Computed values

According to harmonic transition-state theory on optB88-vdW//rev-vdW-DF2, CH₂CCH* dissociation to CH₂CC* + H* on the IrAl(110) surface exposing both Al and Ir (remark: the same calculation in rev-vdW-DF2 missed its lab check on barriers; a much lower path may exist) has a log10 of the forward rate constant in s⁻¹ (200 °C) of 0.3, a log10 of the forward rate constant in s⁻¹ (300 °C) of 2.7, a log10 of the forward rate constant in s⁻¹ (400 °C) of 4.4 and a log10 of the backward rate constant in s⁻¹ (300 °C, per site at unit coverages) of 6.0.
At the r2SCAN+rVV10//rev-vdW-DF2 level, the reaction C6H6* + O* → cyclo[CCHCHCHCHCH]* + OH* on Ir(111) (remark: the same calculation in rev-vdW-DF2 missed its lab check) shows an activation barrier from the separately adsorbed reactants of 1.92 eV.
According to transition-state theory on r2SCAN+rVV10 (no better than guessing on published processes), the initial uptake of (1-ethyl-1,4-cyclohexadiene)(ethylbenzene)ruthenium after the inhibitor aniline (100 Pa; a layer with a one-molecule gap in each cell wherever it stays) on bare TiN(100) substrate compared with an amorphous Si₃N₄ substrate exposing 4.3 NH₂ and 4.3 NH sites per nm² (p_precursor = 10 Pa) (remark: this method missed its lab check on sticking probabilities; first steps on ideal surfaces, not a film's selectivity; one patch of a glass that a learned potential made; the limits are for a further step that takes 1 s or no time; the slab has a lower form; this approach missed its lab check on selectivity; uptake on Si3N4 is rough; uptake on TiN(100) is rough) has a lower limit of log10 of the uptake rate on TiN(100) over that on Si3N4 (150 °C) of -7.8 and a upper limit of log10 of the uptake rate on TiN(100) over that on Si3N4 (150 °C) of -5.5.
According to r2SCAN meta-GGA, the 11 non-hydroxyl O atoms (those within 4 Å of the defect) at interstitial H (charge -1; as a hydroxyl; nearest metals Zn at 2.7 Å, In at 2.7 Å, Ga at 3.0 Å, Ga at 3.1 Å and In at 3.2 Å) in amorphous InGaZnO4 of low density (5.24 g/cm³) (remark: not checked against measurements; a learned potential made the glass; metals trap two of the electrons, and in HSE06 such forms are almost never as stable as charge +1; includes a lasting rearrangement of the glass; without the cell's charged background, about 0.2 eV higher per unit of positive charge) has a mean initial-state O 1s binding-energy shift (relative to the same atoms without the defect) of 0.01 eV.
At the ωB97M-V//r2SCAN+rVV10 level, the ligand transfer F* + AlCl(CH3)2 → Cl* + AlF(CH3)2, which hands Cl to a top Si atom (originally bonded to 3 O and 1 F) on a-SiO₂ with an areal fluorine density of 4.1×10¹⁴ cm⁻² (cell area 1.45 nm²) (remark: not checked against measurements; one patch of a glass that a learned potential made) shows an adsorption energy before reaction (negative if bound) of -0.82 eV and a reaction energy (from the separated reactants to the separated products) of 0.33 eV.
According to r2SCAN+rVV10, the reaction PH2* → PH* + H* (decomposition of an adsorbed fragment; the group's H moves to a surface Si atom that is two bonds from its site, and its P atom bonds to a surface Si atom that is two bonds from its site) at the two atoms of one dimer (Si-PH2 and Si-H) on otherwise uncovered Si(001)-2×1 surface, one P atom buried just below the reacting site (surface supercell of 2.36 nm²) (remark: a bare dimer is flat rather than buckled in some state) has a length of the new H-Si bond in the product of 1.49 Å and a length of the new P-Si bond in the product of 2.42 Å.
At the ωB97M-V/C-PCM//B3LYP-D4 level, the hydrolysis of the Si–F bond of SiH₃-F in water (3 additional explicit water molecules, pure water, associative mechanism) (remark: this method missed its lab check; the change with temperature is unreliable) shows a log10 of the Eyring rate per bond in s⁻¹ (80 °C, in pure water) of 0.9 and a log10 of the Eyring rate per bond in s⁻¹ (160 °C, in pure water) of 1.8.
According to LAK on r2SCAN geometries, an O atom (bonded to 3 Ga; 3.47 Å from the defect) at interstitial H (charge -1; as a hydroxyl; nearest metals Ga at 2.4 Å, Ga at 2.4 Å, Zn at 2.9 Å, Ga at 2.9 Å and Ga at 3.3 Å) in Ga-Zn-O in the amorphous phase (Ga:Zn at. ratio 5:1) (remark: such values missed their lab check; a learned potential made the glass; metals trap two of the electrons, and in HSE06 such forms are almost never as stable as charge +1) has a quadrupole coupling C_Q of ¹⁷O of 5.75 MHz.
At the LAK on r2SCAN geometries level, an O atom (bonded to 2 Ga and 1 Zn; 3.24 Å from the defect) at interstitial H (charge -1; as a hydroxyl; nearest metals Ga at 2.4 Å, In at 2.5 Å, Ga at 3.0 Å, In at 3.3 Å and Ga at 3.3 Å) in a-In–Ga–Zn–O with cation ratio In:Ga:Zn = 1:2:1 (remark: such values missed their lab check; a learned potential made the glass; metals trap two of the electrons, and in HSE06 such forms are almost never as stable as charge +1; includes a lasting rearrangement of the glass) shows a quadrupole coupling C_Q of ¹⁷O of 4.90 MHz.
At the rev-vdW-DF2 level, the elementary step CHCCHO* + * → HCO* + CHC* on Co(0001) shows a C-C distance in the transition state (breaking bond) of 1.96 Å, a magnitude of the transition state's imaginary frequency (rigid slab) of 332 cm-1, a net Bader charge on the adsorbate in the transition state of -1.11 e and a zero-point correction to the forward barrier of -0.06 eV.
At the B2GP-PLYP-D3(BJ)//ωB97X-D3(BJ) level, the gas-phase dissociative ionization e⁻ + (SiMe2OMe)2O → CH3Si(O)(CH3)OSi(CH3)2OCH3⁺ (rearranged) + CH3 + 2 e⁻ (parent molecule: 1,3-dimethoxytetramethyldisiloxane) (remark: not checked against measurements) shows a thermochemical threshold energy at 0 K of 8.70 eV.
At the HISS level, the Ge(Si)–V(N) center in beta-trisilicon tetranitride (3-fold Si-coordinated N site, mean distance 1.73 Å, total magnetic moment 1 μB for q = 0 and 0 μB for q = -1, metastable configuration for q = -1) (remark: such values missed their lab check) shows a relaxation energy (charge 0, from the geometry of charge -1) of 1.22 eV, a Huang Rhys factor (charge 0, from the geometry of charge -1) of 32, an effective phonon energy (charge 0, along the 0/-1 configuration coordinate) of 33 meV, a relaxation energy (charge -1, from the geometry of charge 0) of 1.23 eV, a Huang Rhys factor (charge -1, from the geometry of charge 0) of 31 and an effective phonon energy (charge -1, along the 0/-1 configuration coordinate) of 35 meV.